Relaxed structures from a DFT study of interstitial In near the interface of amorphous Al2O3 on amorphous InGa3Zn2O8

They can include metastable forms and reference structures, such as a clean host or a free molecule. Learned potentials proposed many of the starting structures, and made any amorphous part.

A periodic cell (Al52Ga30In11O158Zn20, charge +1), relaxed in r2SCAN:
271
Lattice="11 0 0 0 11 0 0 0 25.3497" pbc="T T T"
Ga 8.349 3.897 0.23
O 7.853 9.382 0.229
O 0.268 9.915 0.285
In 2.503 3.913 0.433
Zn 7.551 0.332 0.7
Zn 3.594 0.684 0.673
O 5.607 7.21 0.762
Ga 9.575 9.097 0.922
Ga 5.53 5.241 0.955
Ga 3.416 7.351 1.006
O 5.782 3.196 1.209
O 3.673 5.48 1.167
O 8.94 5.457 1.154
In 10.967 6.194 1.232
O 1.498 7.736 1.2
O 8.97 2.813 1.612
O 2.979 2.296 1.667
Zn 10.917 2.876 1.695
O 3.287 10.113 1.726
O 0.36 0.994 1.771
Zn 1.435 9.727 1.894
O 8.979 10.559 2.132
O 6.265 0.349 2.172
O 0.78 4.473 2.32
O 9.857 7.796 2.32
Ga 6.031 2.091 2.611
O 5.997 5.501 2.798
Zn 8.296 6.404 2.756
O 3.913 7.832 2.787
O 7.256 7.993 3.123
Ga 10.278 0.385 3.158
Zn 8.68 3.67 3.268
Ga 5.612 7.283 3.296
Ga 2.805 2.001 3.441
Ga 3.849 9.867 3.444
In 7.283 10.012 3.452
O 0.376 9.839 3.6
O 4.632 2.529 3.852
Zn 4.758 4.558 3.882
O 0.956 6.722 3.886
Ga 10.716 8.077 3.936
O 7.26 2.45 3.951
O 2.86 0.342 4.138
Ga 1.267 4.817 4.068
O 10 1.867 4.282
O 8.725 5.236 4.292
Zn 2.795 7.145 4.332
O 5.416 9.795 4.396
O 1.754 2.954 4.567
O 3.116 5.214 4.705
O 8.659 10.687 4.911
O 5.162 7.233 5.148
O 2.958 8.914 5.068
Zn 1.598 10.333 5.123
Ga 8.306 1.526 5.214
Ga 5.485 2.43 5.539
O 5.88 4.244 5.613
O 10.058 8.015 5.622
Zn 10.7 2.924 5.843
O 0.533 4.704 5.82
Ga 4.646 8.861 5.955
O 6.65 1.137 6.119
In 7.802 4.978 6.176
Zn 4.795 5.851 6.367
O 8.751 2.874 6.504
In 2.454 3.858 6.511
Zn 10.744 6.336 6.537
O 4.042 2.417 6.726
In 9.134 9.574 6.655
O 0.573 10.31 6.708
O 4.574 10.396 7.038
O 7.11 9.133 7.176
O 0.962 2.48 7.424
O 9.187 5.758 7.438
Ga 6.36 10.795 7.395
O 1.31 7.068 7.454
O 6.315 5.971 7.604
Zn 1.528 0.624 7.718
O 3.66 5.095 7.775
O 4.258 7.986 7.842
Ga 0.846 8.766 7.778
O 8.803 0.254 8.033
Ga 4.438 1.845 8.419
In 8.034 2.229 8.487
O 10.097 8.891 8.483
Zn 2.846 6.745 8.606
O 6.13 1.141 8.707
In 6.271 7.791 8.706
Ga 3.892 9.718 8.716
Ga 5.419 4.745 8.842
O 3.134 0.673 8.867
O 2.056 9.412 8.96
O 7.143 4.008 9.117
Ga 0.374 2.731 9.193
Zn 8.879 5.136 9.194
O 9.665 3.236 9.547
O 0.256 0.858 9.646
O 4.501 3.22 9.633
O 5.551 9.645 9.642
Ga 9.6 10.908 9.709
O 1.655 3.884 9.845
O 7.87 7.155 9.934
Ga 9.56 7.899 9.943
O 5.195 6.081 10.128
Zn 1.901 0.002 10.33
O 10.339 6.252 10.272
O 8.236 0.992 10.538
Zn 6.319 0.225 10.564
O 2.46 6.912 10.714
Ga 3.123 3.229 10.831
O 9.857 9.502 10.968
In 0.992 5.353 11.231
Zn 6.903 5.869 11.202
O 3.055 9.815 11.303
O 2.417 1.668 11.519
In 9.17 2.557 11.675
Ga 4.17 6.435 11.72
O 5.298 1.093 11.996
O 3.423 4.632 12.032
Ga 2.195 8.398 11.992
O 10.883 3.675 12.113
O 8.03 4.475 12.094
O 5.875 6.986 12.417
Zn 3.728 0.141 12.54
In 9.35 6.268 12.517
O 10.288 0.978 12.799
Ga 1.086 1.412 12.832
Ga 9.864 9.375 12.862
O 8.384 8.219 12.952
O 0.599 8.376 13.011
O 3.38 7.51 13.107
Ga 6.15 1.85 13.4
O 0.882 5.644 13.375
Ga 6.602 8.339 13.485
O 2.011 10.956 13.523
O 8.015 2.124 13.596
O 5.95 3.675 13.671
Zn 4.082 4.181 13.767
O 6.363 10.137 13.775
Al 0.197 4.07 13.894
Al 7.766 4.059 13.858
O 1.348 2.723 14.022
Al 0.772 7.119 14.332
O 9.761 10.108 14.542
Ga 9.421 0.983 14.639
O 9.515 4.03 14.558
O 7.506 5.63 14.776
Al 3.752 7.544 14.917
O 4.197 5.736 15.03
O 5.472 1.416 15.123
O 5.787 7.655 15.111
O 3.444 9.336 15.178
Al 2.072 10.468 15.199
O 10.338 7.292 15.328
Al 6.407 10.892 15.342
O 2.099 6.882 15.414
O 3.282 3.465 15.511
Al 5.883 5.835 15.623
Al 1.509 2.525 15.817
O 0.818 4.305 15.805
Al 8.757 6.536 15.796
O 8.01 0.429 15.902
O 10.546 1.938 15.888
Al 2.527 5.164 15.87
Al 10.004 9.015 16.003
O 2.327 0.975 16.058
O 8.314 8.267 16.127
O 0.748 9.634 16.067
Al 4.792 2.75 16.181
Al 9.843 3.596 16.384
O 5.843 4.171 16.479
O 5.777 9.835 16.572
Al 6.646 8.259 16.757
Al 4.125 9.373 16.838
O 8.14 2.9 16.95
O 9.044 5.198 16.935
O 4.121 7.647 17.057
O 6.781 6.406 17.16
Al 7.363 4.447 17.376
Al 8.014 1.24 17.486
O 2.636 5.295 17.619
O 4.374 1.993 17.678
O 2.95 10.235 17.689
O 1.614 2.605 17.764
Al 1.213 9.643 17.808
Al 2.753 1.065 17.933
O 10.271 9.145 18.107
O 10.395 3.498 18.198
Al 2.924 6.97 18.163
O 1.483 7.977 18.269
O 6.598 0.65 18.351
Al 1.281 4.349 18.399
O 9.432 0.841 18.468
Al 10.992 1.832 18.537
O 6.93 8.56 18.491
O 0.97 0.25 18.583
O 0.211 5.749 18.605
Al 9.549 5.079 18.967
Al 7.336 6.86 18.953
Al 10.839 7.456 18.977
O 7.592 4.808 19.092
O 9.084 6.89 19.082
Al 5.205 1.592 19.228
Al 9.536 10.28 19.347
Al 6.452 10.088 19.411
O 4.786 9.379 19.631
O 3.463 0.979 19.686
O 3.537 6.804 19.788
O 6.044 2.934 20.145
O 1.976 4.26 20.1
O 6.036 6.461 20.095
O 0.549 1.935 20.248
O 8.045 10.127 20.235
Al 1.069 0.186 20.481
Al 6.218 4.721 20.543
O 5.773 0.481 20.636
Al 4.978 7.856 20.628
O 2.181 9.771 20.594
O 9.867 4.723 20.687
O 0.26 7.519 20.698
Al 3.861 10.503 20.681
O 10.525 10.352 20.772
Al 3.023 5.518 20.855
Al 1.385 3.043 21.271
O 4.453 4.625 21.413
Al 6.648 1.829 21.496
Al 1.805 8.178 21.544
Al 0.122 5.847 21.561
O 6.327 8.629 21.583
O 3.672 8.217 21.886
Al 7.692 9.6 21.896
O 8.329 2.366 21.971
O 7.263 4.902 22.04
O 1.877 6.275 21.951
Al 8.946 4.229 22.152
O 1.084 0.442 22.276
O 2.766 2.466 22.274
O 0.49 4.001 22.41
O 3.99 10.943 22.493
Al 10.705 10.205 22.595
Al 4.207 3.411 22.681
O 9.178 9.077 22.722
O 9.848 6.045 22.786
O 7.183 0.129 22.852
O 5.699 2.477 22.856
O 0.9 8.863 23.044
Al 2.56 0.837 23.056
Al 8.528 1.395 23.469
Al 6.643 5.785 23.456
O 5.07 6.412 23.462
Al 4.276 7.931 23.49
Al 5.454 10.82 23.53
Al 9.31 7.493 23.555
O 10.021 0.497 23.884
O 9.311 3.763 23.946
Al 0.075 3.981 24.083
O 7.642 7.132 24.051
O 5.452 9.158 24.147
O 4.098 3.51 24.441
O 2.949 8.038 24.646
O 2.143 0.562 24.708
Al 5.75 2.612 24.775
O 6.685 4.596 24.835
Al 1.121 8.412 24.786
O 5.168 0.88 24.907
O 7.575 1.937 24.874
O 0.963 5.184 24.998
O 10.333 7.72 24.991
O 0.551 2.612 25.097
Al 6.637 8.21 25.078
Al 0.436 0.768 25.24

A periodic cell (Al52Ga30In11O158Zn20, net moment 1 μB), relaxed in r2SCAN:
271
Lattice="11 0 0 0 11 0 0 0 25.3497" pbc="T T T"
O 7.853 9.38 0.208
Ga 8.32 3.916 0.272
O 0.274 9.921 0.278
In 2.502 3.914 0.44
Zn 7.527 0.318 0.641
Zn 3.604 0.675 0.682
O 5.588 7.209 0.718
Ga 5.522 5.249 0.95
Ga 9.576 9.105 0.915
Ga 3.428 7.366 0.999
O 8.951 5.483 1.105
O 5.801 3.209 1.198
O 3.668 5.488 1.151
In 10.986 6.206 1.237
O 1.506 7.747 1.188
O 8.993 2.831 1.611
O 2.994 2.29 1.661
Zn 10.935 2.875 1.717
O 3.293 10.09 1.712
O 0.365 0.993 1.783
Zn 1.434 9.729 1.902
O 6.27 0.355 2.144
O 8.987 10.566 2.105
O 0.811 4.477 2.297
O 9.859 7.799 2.305
Ga 6.039 2.093 2.603
Zn 8.295 6.395 2.738
O 5.997 5.512 2.785
O 3.924 7.823 2.785
O 7.256 7.999 3.068
Ga 10.265 0.381 3.174
Zn 8.728 3.627 3.312
Ga 5.622 7.289 3.32
Ga 2.817 2.001 3.44
Ga 3.856 9.855 3.437
In 7.292 10.02 3.427
O 0.378 9.837 3.6
O 4.641 2.526 3.843
O 0.957 6.723 3.848
O 7.267 2.443 3.941
Zn 4.77 4.56 3.887
Ga 10.712 8.074 3.931
O 2.864 0.333 4.116
Ga 1.28 4.817 4.058
O 9.989 1.903 4.265
O 8.724 5.239 4.269
Zn 2.789 7.151 4.332
O 5.431 9.78 4.374
O 1.762 2.96 4.552
O 3.12 5.228 4.695
O 8.693 10.696 4.873
O 2.982 8.913 5.064
Zn 1.614 10.328 5.127
Ga 8.297 1.522 5.223
O 5.199 7.23 5.161
Ga 5.475 2.419 5.545
O 5.871 4.237 5.606
O 10.043 8.003 5.609
O 0.526 4.712 5.798
Zn 10.679 2.941 5.861
Ga 4.679 8.864 5.958
O 6.642 1.113 6.1
In 7.792 4.988 6.159
Zn 4.787 5.852 6.377
O 8.731 2.88 6.505
In 2.445 3.865 6.516
Zn 10.741 6.336 6.542
In 9.124 9.567 6.639
O 4.024 2.409 6.718
O 0.574 10.308 6.704
O 4.593 10.401 7.036
O 7.098 9.113 7.15
O 0.945 2.497 7.424
O 9.18 5.754 7.425
O 1.309 7.077 7.438
Ga 6.386 10.794 7.42
O 6.316 5.953 7.607
Zn 1.516 0.643 7.702
O 3.651 5.101 7.782
O 4.265 7.982 7.833
Ga 0.843 8.772 7.786
O 8.746 0.245 8.02
Ga 4.421 1.839 8.414
In 8.02 2.25 8.504
O 10.087 8.916 8.489
Zn 2.835 6.755 8.614
O 6.121 1.156 8.71
In 6.277 7.781 8.708
Ga 3.896 9.715 8.703
O 3.121 0.657 8.859
Ga 5.408 4.74 8.851
O 2.066 9.376 8.977
Ga 0.368 2.729 9.202
O 7.136 4.026 9.188
Zn 8.883 5.145 9.189
O 0.244 0.846 9.63
O 4.481 3.215 9.63
O 9.66 3.24 9.557
O 5.561 9.649 9.631
Ga 9.587 10.888 9.689
O 1.64 3.887 9.868
O 7.875 7.143 9.946
Ga 9.567 7.893 9.944
O 5.187 6.091 10.125
O 10.371 6.254 10.19
Zn 1.888 10.981 10.319
O 8.235 0.982 10.54
Zn 6.316 0.23 10.564
O 2.455 6.901 10.735
Ga 3.111 3.228 10.839
O 9.868 9.492 10.975
In 0.952 5.362 11.242
Zn 6.897 5.822 11.185
O 3.05 9.815 11.314
O 2.408 1.659 11.524
In 9.16 2.551 11.674
Ga 4.171 6.425 11.727
O 5.297 1.095 12.006
O 3.459 4.619 12.038
Ga 2.2 8.39 11.999
O 10.876 3.661 12.124
O 8.008 4.449 12.112
O 5.886 6.953 12.427
Zn 3.719 0.147 12.536
In 9.322 6.283 12.541
O 10.28 0.967 12.812
Ga 1.079 1.397 12.835
Ga 9.863 9.369 12.862
O 8.363 8.244 12.961
O 0.605 8.36 13.025
O 3.395 7.514 13.119
Ga 6.147 1.839 13.417
O 0.971 5.597 13.403
Ga 6.585 8.331 13.481
O 2.008 10.948 13.538
O 8.013 2.108 13.615
O 5.951 3.659 13.717
Zn 4.082 4.171 13.774
O 6.334 10.124 13.79
Al 7.767 4.042 13.871
Al 0.196 4.059 13.89
O 1.333 2.703 14.036
Al 0.775 7.087 14.323
O 9.765 10.095 14.55
Ga 9.419 0.971 14.645
O 9.519 4.015 14.572
O 7.51 5.615 14.791
Al 3.748 7.538 14.929
O 4.192 5.727 15.041
O 5.466 1.401 15.143
O 5.789 7.642 15.121
O 3.445 9.328 15.202
Al 2.073 10.458 15.211
O 10.347 7.275 15.336
O 2.094 6.882 15.43
Al 6.398 10.878 15.354
O 3.276 3.454 15.518
Al 5.88 5.821 15.628
Al 1.505 2.513 15.824
O 0.81 4.29 15.828
Al 8.766 6.522 15.798
O 8.005 0.411 15.909
O 10.543 1.919 15.909
Al 2.52 5.157 15.868
Al 10.01 8.999 15.999
O 2.328 0.966 16.07
O 8.322 8.249 16.138
O 0.746 9.629 16.083
Al 4.786 2.741 16.189
Al 9.848 3.585 16.386
O 5.835 4.161 16.497
O 5.777 9.817 16.588
Al 6.651 8.242 16.761
O 8.139 2.891 16.948
O 9.046 5.188 16.945
Al 4.124 9.36 16.863
O 4.118 7.634 17.069
O 6.779 6.389 17.17
Al 7.361 4.434 17.378
Al 8.008 1.23 17.487
O 2.632 5.283 17.619
O 4.371 1.99 17.694
O 2.944 10.229 17.701
O 1.61 2.596 17.772
Al 1.209 9.636 17.821
Al 2.749 1.06 17.942
O 10.269 9.136 18.129
O 10.393 3.493 18.204
Al 2.914 6.957 18.164
O 1.48 7.971 18.289
O 6.595 0.64 18.352
Al 1.272 4.344 18.39
O 9.428 0.838 18.47
Al 10.986 1.824 18.533
O 6.928 8.541 18.498
O 0.961 0.243 18.587
O 0.208 5.751 18.595
Al 9.549 5.076 18.95
Al 7.327 6.842 18.961
Al 10.829 7.452 18.987
O 7.595 4.78 19.096
O 9.075 6.878 19.088
Al 5.207 1.583 19.243
Al 6.438 10.066 19.411
Al 9.529 10.281 19.355
O 4.765 9.351 19.607
O 3.434 0.979 19.694
O 3.527 6.789 19.789
O 1.963 4.258 20.099
O 6.021 6.422 20.086
O 0.537 1.932 20.247
O 6.064 2.882 20.186
O 8.034 10.141 20.233
Al 1.069 0.184 20.481
Al 6.216 4.677 20.542
O 5.722 0.437 20.613
Al 4.973 7.835 20.613
O 2.174 9.766 20.594
O 9.879 4.74 20.675
O 0.242 7.507 20.715
Al 3.866 10.497 20.672
O 10.519 10.355 20.779
Al 3.019 5.506 20.856
Al 1.387 3.033 21.265
O 4.446 4.602 21.4
Al 1.799 8.182 21.545
O 6.341 8.603 21.539
Al 6.671 1.717 21.562
Al 0.123 5.838 21.57
O 8.35 2.389 21.948
O 3.668 8.215 21.874
Al 7.666 9.625 21.902
O 7.266 4.908 22.035
O 1.874 6.269 21.956
Al 8.941 4.243 22.109
O 1.076 0.45 22.275
O 2.762 2.465 22.277
O 0.484 3.989 22.405
O 3.971 10.936 22.493
Al 10.688 10.227 22.603
Al 4.212 3.4 22.679
O 9.163 9.095 22.732
O 7.088 0.146 22.772
O 9.835 5.994 22.82
O 5.703 2.478 22.864
O 0.89 8.874 23.039
Al 2.553 0.836 23.055
Al 6.636 5.793 23.44
O 5.058 6.401 23.422
Al 9.308 7.493 23.548
Al 4.272 7.924 23.477
Al 5.44 10.818 23.52
Al 8.745 1.737 23.562
O 10.053 0.568 23.911
O 9.322 3.61 23.928
O 7.635 7.139 24.028
Al 0.094 3.981 24.083
O 5.451 9.151 24.124
O 4.099 3.509 24.44
O 2.946 8.039 24.631
O 2.153 0.564 24.711
Al 5.746 2.603 24.768
O 6.698 4.615 24.823
Al 1.123 8.422 24.781
O 5.173 0.87 24.909
O 7.569 1.961 24.878
O 0.958 5.198 24.984
O 10.337 7.727 24.976
O 0.582 2.626 25.107
Al 6.635 8.213 25.064
Al 0.457 0.774 25.262

A periodic cell (Al52Ga30In11O158Zn20, charge +3), relaxed in r2SCAN:
271
Lattice="11 0 0 0 11 0 0 0 25.3497" pbc="T T T"
O 7.849 9.381 0.203
Ga 8.318 3.919 0.253
O 0.277 9.925 0.287
In 2.508 3.913 0.431
Zn 7.474 0.304 0.608
Zn 3.584 0.697 0.67
O 5.58 7.216 0.66
Ga 5.531 5.252 0.926
Ga 9.578 9.11 0.912
Ga 3.448 7.365 0.966
O 3.679 5.487 1.146
O 8.957 5.489 1.087
O 5.818 3.211 1.185
In 10.995 6.212 1.216
O 1.528 7.749 1.174
O 8.987 2.839 1.605
O 3 2.305 1.681
Zn 10.937 2.894 1.702
O 3.292 10.131 1.736
O 0.378 1.012 1.771
Zn 1.444 9.711 1.9
O 9.008 10.55 2.13
O 6.298 0.362 2.171
O 0.796 4.495 2.327
O 9.894 7.804 2.316
Ga 6.065 2.104 2.592
Zn 8.321 6.421 2.704
O 6.026 5.527 2.758
O 3.957 7.84 2.759
O 7.28 8.014 3.056
Ga 10.308 0.381 3.152
Zn 8.716 3.672 3.271
Ga 5.649 7.302 3.293
Ga 3.879 9.896 3.443
In 7.331 10.027 3.443
Ga 2.838 1.997 3.456
O 0.412 9.85 3.635
O 4.67 2.551 3.845
Zn 4.791 4.58 3.85
O 0.975 6.735 3.905
Ga 10.732 8.089 3.949
O 7.282 2.459 3.962
Ga 1.298 4.834 4.075
O 2.885 0.347 4.179
O 8.785 5.266 4.247
O 10.044 1.884 4.27
Zn 2.825 7.148 4.261
O 5.455 9.798 4.387
O 1.786 2.965 4.58
O 3.161 5.229 4.699
O 8.708 10.693 4.93
O 5.254 7.235 5.148
O 2.994 8.894 5.053
Ga 8.373 1.538 5.205
Zn 1.637 10.307 5.181
Ga 5.579 2.469 5.505
O 5.956 4.288 5.589
O 10.116 8.037 5.66
Zn 10.776 2.934 5.838
O 0.604 4.733 5.852
Ga 4.669 8.842 5.922
O 6.727 1.173 6.138
In 7.891 5.007 6.124
Zn 4.88 5.853 6.363
O 8.812 2.912 6.488
In 2.524 3.838 6.495
Zn 10.839 6.381 6.56
O 4.15 2.441 6.727
In 9.29 9.632 6.702
O 0.7 10.251 6.839
O 4.644 10.365 7.023
O 7.273 9.171 7.255
Ga 6.42 10.786 7.33
O 1.018 2.49 7.448
O 9.25 5.796 7.433
O 6.403 5.969 7.637
O 1.284 7.08 7.682
O 3.74 5.081 7.773
O 4.321 7.965 7.814
Zn 1.535 0.634 7.88
O 9.031 0.325 8.023
Ga 0.939 8.798 8.028
Ga 4.532 1.822 8.402
In 8.104 2.2 8.453
Zn 2.945 6.725 8.606
O 6.208 1.081 8.701
In 6.383 7.794 8.689
O 10.172 8.993 8.704
Ga 3.989 9.681 8.7
Ga 5.443 4.721 8.83
O 3.248 0.642 8.882
O 7.142 3.943 9.118
Zn 8.733 5.152 9.097
Ga 0.389 2.757 9.2
O 2.195 9.4 9.204
O 4.547 3.184 9.647
O 9.687 3.314 9.559
O 0.396 0.891 9.709
O 5.612 9.561 9.665
Ga 9.751 10.922 9.74
O 1.664 3.909 9.875
O 8.012 7.115 9.977
O 5.246 6.033 10.139
Ga 9.637 8.018 10.185
Zn 2.308 0.049 10.537
Zn 6.393 0.172 10.538
O 8.303 1.008 10.484
O 10.466 6.468 10.729
O 2.575 6.94 10.705
Ga 3.155 3.214 10.806
Zn 6.93 5.896 11.197
O 9.897 9.619 11.189
In 1.216 5.391 11.29
O 2.434 1.723 11.553
In 9.133 2.579 11.635
O 3.268 9.805 11.639
Ga 4.242 6.418 11.719
O 3.337 4.64 12.025
O 5.429 0.751 12.096
O 10.696 3.925 12.149
O 7.974 4.515 12.122
Ga 2.319 8.354 12.069
O 5.93 7.04 12.365
In 9.531 5.902 12.51
O 10.277 1.069 12.717
Ga 1.125 1.481 12.813
Ga 10.654 10.008 12.935
O 0.685 8.358 12.993
O 3.415 7.322 13.144
Zn 4.521 10.166 13.059
Ga 6.097 1.79 13.381
O 0.58 5.807 13.384
O 5.825 3.592 13.547
O 1.336 10.808 13.514
O 7.984 2.172 13.62
O 8.481 7.255 13.627
Ga 6.758 7.998 13.697
Zn 3.994 4.158 13.782
O 1.354 2.854 13.916
Al 7.598 4.041 13.872
O 6.365 9.829 13.879
Al 0.149 4.137 13.962
Al 0.744 7.253 14.422
O 9.425 4.324 14.497
O 9.626 10.117 14.474
Ga 9.286 0.994 14.656
O 3.447 9.421 14.697
O 7.241 5.409 14.948
Al 3.748 7.62 14.999
O 5.432 1.311 15.095
O 4.098 5.689 15.078
Al 2.05 10.416 15.143
O 5.701 7.54 15.201
O 2.085 6.91 15.428
O 10.352 7.302 15.439
Al 6.331 10.77 15.412
O 3.222 3.421 15.511
Al 8.72 6.498 15.476
O 10.444 2.088 15.695
Al 1.468 2.562 15.742
O 0.79 4.352 15.736
Al 5.703 5.742 15.794
O 7.924 0.394 15.916
O 2.219 0.989 15.896
Al 2.493 5.171 15.864
Al 9.888 8.988 15.97
O 0.689 9.557 15.958
O 8.203 8.201 16.07
Al 4.713 2.654 16.174
Al 9.731 3.67 16.372
O 5.7 4.068 16.595
O 5.668 9.733 16.631
Al 6.597 8.17 16.787
O 8.079 2.911 16.886
O 8.951 5.266 16.886
O 3.958 7.708 17.053
Al 7.297 4.471 17.34
O 6.575 6.348 17.291
O 2.835 10.224 17.418
Al 7.929 1.256 17.487
O 4.291 1.862 17.644
O 2.564 5.263 17.605
Al 4.266 9.336 17.609
O 1.538 2.593 17.683
Al 1.109 9.623 17.694
Al 2.65 1.029 17.844
O 10.184 9.167 18.03
O 10.349 3.522 18.142
Al 2.776 6.936 18.128
O 1.399 8.007 18.286
O 6.551 0.613 18.362
O 9.409 0.882 18.389
Al 1.204 4.341 18.384
O 0.922 0.235 18.495
Al 10.95 1.85 18.502
O 6.871 8.515 18.522
O 0.163 5.768 18.571
Al 9.497 5.101 18.934
Al 7.282 6.805 18.986
Al 10.758 7.464 18.975
O 7.567 4.761 19.085
O 9.023 6.891 19.117
Al 5.145 1.534 19.21
Al 9.537 10.336 19.295
O 4.629 9.361 19.382
Al 6.452 9.995 19.545
O 3.327 0.914 19.639
O 3.499 6.779 19.722
O 1.928 4.252 20.069
O 6.003 6.404 20.147
O 0.53 1.934 20.188
O 6.024 2.825 20.166
O 8.077 10.267 20.224
Al 1.099 0.187 20.411
Al 6.194 4.63 20.533
Al 4.915 7.79 20.531
O 5.605 0.379 20.591
O 9.868 4.727 20.647
O 2.166 9.743 20.56
O 0.21 7.503 20.697
O 10.551 10.344 20.705
Al 3.829 10.5 20.692
Al 3.004 5.488 20.816
Al 1.364 3.022 21.243
O 6.293 8.824 21.188
O 4.422 4.573 21.365
Al 6.648 1.688 21.546
Al 0.113 5.831 21.545
Al 1.763 8.182 21.51
O 3.694 8.258 21.802
O 8.334 2.373 21.933
O 1.88 6.287 21.913
Al 7.678 9.668 21.861
O 7.254 4.872 22.016
Al 8.932 4.223 22.079
O 1.069 0.467 22.215
O 2.744 2.469 22.254
O 0.479 3.994 22.384
Al 10.691 10.243 22.544
O 3.929 10.937 22.501
O 7.042 0.142 22.724
Al 4.197 3.389 22.664
O 9.151 9.1 22.683
O 5.677 2.445 22.849
O 9.84 5.99 22.806
Al 2.518 0.852 23.042
O 0.88 8.887 23.014
O 5.068 6.422 23.319
Al 6.635 5.785 23.405
Al 4.255 7.926 23.428
Al 9.319 7.499 23.516
Al 5.412 10.834 23.502
Al 8.766 1.76 23.553
O 10.061 0.57 23.883
O 9.322 3.61 23.912
O 7.627 7.16 23.952
O 5.488 9.134 24.008
Al 0.095 3.995 24.066
O 4.099 3.499 24.43
O 2.951 8.055 24.598
O 2.139 0.573 24.698
Al 5.746 2.591 24.754
O 6.697 4.631 24.806
Al 1.121 8.44 24.762
O 5.188 0.847 24.928
O 7.57 1.957 24.858
O 0.97 5.2 24.979
O 10.331 7.74 24.962
Al 6.641 8.219 25.014
O 0.577 2.638 25.099
Al 0.447 0.779 25.253
